DFT results

r²SCAN+rVV10 predicts that a free-standing (112) film of 8 cation layers cut from tetragonal (P42/nmc) HfO2 (indexed on a 3.6 × 3.6 × 5.2 Å cell, with 1 × (3 O replaced by 2 N) on each face per 36 Å² cell) (remark: not checked against measurements; it may have no barrier to the lower form; only metastable) has a surface excess stress parallel to the cell edge of length 5.04 Å (positive values indicate tension) of -4.28 N/m, an in-plane surface stress normal to the 5.04 Å lattice vector (positive = tensile) of 5.25 N/m and an unsigned shear surface stress along the cell's 5.04 Å side of 0.27 N/m.